| Crystal | Case | Functional | Remark | ¹⁷O A_iso [MHz] | ¹⁷O anisotropic HFCC A_aniso (A∥ = A_iso + 2A_aniso) [MHz] | C_Q(¹⁷O) [MHz] | Asymmetry parameter η | Site spin magnetisation (Voronoi-cell integration) [electrons] | s-orbital spin population in the atom's PAW sphere [electrons] |
|---|---|---|---|---|---|---|---|---|---|
| baddeleyite (zirconia) | Ga substitutional on Zr (Ga_Zr), charge +2, spin 3/2, about C1 symmetry, nucleus: O with 3 Zr at 2.18 to 2.24 Å, 2.62 Å from the atom with the most spin | HSE06 hybrid DFT | a lower, rearranged state exists | -16.0 | -40.6 | -13.5 | 0.03 | 0.800 | 0.012 |